First-principles data

Compound; Case; Theory; Remark; O 1s XPS binding energy shift (initial-state approximation) referenced to the mean of all O sites in the defect-free film [eV]; Initial-state oxygen 1s core-electron binding energy minus that of the same atom without the defect [eV]
a-InGaZnO4 (cooling rate 270 K/ps); "O atom (bonded to 1 In and 2 Ga; 3.86 Å from the defect) at an O vacancy (charge +2; the missing O was bonded to 1 In and 2 Ga; nearest metals Ga at 2.1 Å, In at 2.2 Å, Ga at 2.4 Å, Zn at 3.0 Å and Ga at 3.0 Å)"; r²SCAN; "not checked against measurements; a learned potential made the glass; includes a lasting rearrangement of the glass; without the cell's charged background, about 0.2 eV higher per unit of positive charge; with the core hole its sign may differ"; 0.20; 0.18